First-principles data

AlNb (Cmmm, no. 65)
functional: HSE12
density of states N(E) averaged over approximately E<sub>F</sub> ± 0.2 eV: 0.300 states/eV per atom
mean Fermi velocity ⟨v<sub>F</sub>⟩: 7.036 10⁵ m/s

GaAuLaSr (F-43m, no. 216)
functional: HSE06
volume per atom: 27.9 Å^3/atom

rubidium dichloroiodate (P6<sub>3</sub>/mmc, no. 194)
functional: DD-r2SCANH
calculated band gap: 5.46 eV

NbRhNi2 (P4/mmm)
functional: HSE06
B<sub>0</sub>: 247 GPa